First-principles data

ZnCdSn4O6 (space group Pm); PBEsol; electron effective mass m*: 0.78 m_0
monoclinic C$_{6}$H$_{18}$BGaO (space group P2$_{1}$/c), at 2 GPa; rVV10; electron effective mass m*: 0.91 m_0
orthorhombic CBr$_{4}$N$_{2}$S$_{3}$ (space group Pna2$_{1}$); r2SCAN+D4 (remark: doubtful); electron effective mass m*: 6.09 m_0
triclinic C$_{8}$H$_{9}$NSe (space group P$\bar{1}$), +1.5% biaxial strain in the (001) plane; r2SCAN+D3(BJ); electron effective mass m*: 1.34 m_0
orthorhombic Th$_{4}$N$_{2}$Sb$_{2}$SO (space group C222), on the lattice of Th4N2Bi2SO; PBEsol (remark: doubtful: the gap is so narrow that the bands may be inverted); electron effective mass m*: 0.21 m_0
H5NCl2 (space group Imm2), +3.6% shear strain between [010] and [001]; rev-vdW-DF2; electron effective mass m*: 0.46 m_0
orthorhombic CBr$_{3}$F (space group Pnma), at 3 GPa; HSE06+D3(BJ) (remark: doubtful); electron effective mass m*: 2.74 m_0
tetragonal Pb$_{4}$CdS$_{4}$Te (space group I4/m), -0.5% uniaxial strain along [100]; PBEsol; electron effective mass m*: 0.21 m_0
rhombohedral Zn$_{7}$S$_{2}$Te$_{5}$ (space group R3m); r2SCAN; electron effective mass m*: 0.17 m_0
monoclinic Na$_{4}$K$_{2}$I$_{5}$Cl (space group C2/m), +3.6% shear strain between [010] and [001]; WC; electron effective mass m*: 0.32 m_0
monoclinic InTaO$_{4}$; PBEsol; electron effective mass m*: 1.02 m_0
rhombohedral Ga$_{2}$AlB$_{2}$N$_{5}$ (space group R3m), at 3 GPa; LAK; electron effective mass m*: 0.44 m_0
monoclinic Cl (space group C2/m); rVV10 (remark: doubtful); electron effective mass m*: 0.67 m_0
hexagonal CdSnSeTe (space group P6$_{3}$mc); rev-vdW-DF2; electron effective mass m*: 0.17 m_0
tetragonal Ba$_{2}$TiSnO$_{6}$ (space group P4/mmm); PBEsol; electron effective mass m*: 0.39 m_0
tetragonal GeIn$_{2}$Te$_{4}$ (space group I$\bar{4}$); HSE06; electron effective mass m*: 0.55 m_0
trigonal BaZrV$_{2}$O$_{8}$ (space group P$\bar{3}$m1); BLYP; electron effective mass m*: 1.12 m_0
layered perovskite Sr$_{2}$TiO$_{4}$; HSE06 (remark: doubtful); electron effective mass m*: 0.61 m_0
PbMg5Se4Te2 (space group P3m1); PBEsol; electron effective mass m*: 0.85 m_0
orthorhombic Ta$_{2}$O$_{5}$ (space group Pbam); mBJ; electron effective mass m*: 0.83 m_0
tetragonal Na$_{2}$SiMoN$_{4}$ (space group I$\bar{4}$), +3% biaxial strain in the (001) plane; r2SCAN; electron effective mass m*: 1.13 m_0
trigonal ordered Mo$_{0.5}$W$_{0.5}$S$_{1.75}$Te$_{0.25}$ (space group P3m1), +1.6% uniaxial strain along [11-20]; HSE06+D3; electron effective mass m*: 0.38 m_0
triclinic C$_{22}$H$_{10}$Cl$_{4}$N$_{2}$ (space group P$\bar{1}$), at 6 GPa; BEEF-vdW; electron effective mass m*: 1.28 m_0
orthorhombic ordered Li$_{0.5}$Na$_{0.5}$TaSe$_{3}$ (space group Amm2); r2SCAN; electron effective mass m*: 0.78 m_0
rhombohedral La$_{2}$YAlO$_{6}$ (space group R$\bar{3}$); r2SCAN (remark: doubtful); electron effective mass m*: 2.82 m_0
triclinic C$_{4}$H$_{12}$F$_{4}$O$_{2}$Se$_{2}$Sn$_{2}$ (space group P$\bar{1}$), at 2 GPa; rVV10; electron effective mass m*: 1.60 m_0
triclinic ordered Hf$_{0.125}$Ti$_{0.875}$O$_{2}$ (space group P1), +1% uniaxial strain along [001]; r2SCAN; electron effective mass m*: 1.70 m_0
rhombohedral NaBi$_{2}$TaO$_{6}$ (space group R3), R3 order with 50% unlike pairs; r2SCAN; electron effective mass m*: 1.31 m_0
orthorhombic ordered Ga$_{0.2}$In$_{0.6}$Al$_{0.2}$N (space group Imm2); mBJ; electron effective mass m*: 0.17 m_0
monoclinic Be$_{3}$SeTe$_{2}$ (space group Cc); PBEsol (remark: doubtful); electron effective mass m*: 0.34 m_0
beta-Al$_{2}$TiO$_{5}$; HSE06; electron effective mass m*: 2.41 m_0
orthorhombic KO (space group Cmce), +1.5% uniaxial strain along [100]; PBEsol; electron effective mass m*: 0.98 m_0